Computed values

rev-vdW-DF2 run on SiCl4 adsorbed on Ru/Si-terminated CsCl-type RuSi(110) precovered with 6.2 CO per nm², slab area 0.97 × 10⁻¹⁴ cm² per cell finished: longest Cl–Si bond in the adsorbed species = 2.04 Å
r²SCAN+rVV10 run on (2×1)-reconstructed Ge(100) surface with each dimer atom capped by one H, Al atom (in C4H10AlO; bonded to O and C, and to Ge of the surface) of the adsorbed product of the step Ge-H* + AlMe2(OiPr) → Ge-AlMe(OiPr)* + CH4, surface concentration Γ = 0.78 nm⁻² (remark: the product may have lower forms) finished: d_Al-O = 1.69 Å, d_Al-C = 1.94 Å, Al–Ge bond length to the surface = 2.46 Å, z coordinate relative to the highest non-hydrogen atom of the slab without adsorbate = 2.3 Å
r²SCAN on HSE06 geometries run on zircon-type HfSiO4, pair made of a boron-on-silicon substitution and a fluorine-on-oxygen substitution, charge +1, spin 1/2, about Cs symmetry, nucleus: O with 1 Si at 1.63 Å and 2 Hf at 2.09 to 2.34 Å, 2.85 Å from the atom with the most spin, mean of 2 alike (remark: the sign means little, as η is near 1) finished: ¹⁷O C_Q = 2.57 MHz
r²SCAN+rVV10 run on a single C adatom on Rh(100) (remark: the program warned about an electronic state) finished: adatom–Rh bond length (shortest) at the lowest-barrier diffusion transition state = 1.79 Å, z_TS − z_top(clean) for the lowest-barrier hop = 1.19 Å, Bader charge at the saddle point for the most favorable hop = -0.31 e, size of the adatom's Hirshfeld spin moment at the activated state of the easiest hop = 0.00 μ_B
ωB97M-V/SMD//B3LYP-D4 run on H2O + Si(OH)3(CF3) → CHF3 + Si(OH)4 (in water), non-ionized species at 1 mol·L⁻¹ in pure water, solvent not modeled explicitly (remark: checked against only a few measurements) finished: Δ_rG(25 °C) = -135.0 kJ/mol, electronic energy change of the reaction = -129.1 kJ/mol
r2SCAN run on vacant arsenic site near the boundary between the HfO2 overlayer and gallium-terminated GaAs(001), 1.8 Å deep in GaAs, measured from interface 1 (upper cation-terminated (001) face of GaAs against HfO2), 4 Ga neighbours (remark: one site in one model; includes a wider rearrangement of the stack; not converged with the cell's size; the same calculation in HSE06 missed its lab check) finished: U_eff (q = -1) = 0.65 eV
PBEsol ΔSCF on r²SCAN geometries run on amorphous Al2O3 between TaN(001) electrodes, O atom (bonded to 3 Al at 1.74 to 1.79 Å; 4.7 Å into the amorphous Al2O3 from the electrode's outer plane) in a stack (remark: atoms' shifts narrowly missed their lab check; one small model of the interface; the stack has a lower, rebuilt form; the shift's zero is unsure by a few tenths of an eV) finished: O 1s peak shift toward higher binding energy from the average position in a-Al2O3 at 3 to 5.5 Å from the metal surface = 0.36 eV, initial-state O 1s CLS relative to the average line 3 to 5.5 Å into the amorphous Al2O3 from the metal = 0.06 eV, final-state contribution to the O 1s core-level shift relative to the mean line in amorphous Al2O3 3 to 5.5 Å from the metal = 0.30 eV
rev-vdW-DF2 run on clean Nb(110) single-crystal surface, ordered monolayer of the carboxylic acid C13H26O2 (R-COOH → RCOO* + ½ H2, R = dodecyl) (remark: this kind of calculation missed its lab check; at one density or more, a carboxylate has bent over, and binds through its carbon too) finished: most favourable monolayer density in terms of energy per molecule (of 3.72, 4.34 and 5.21) = 3.72 molecules/nm²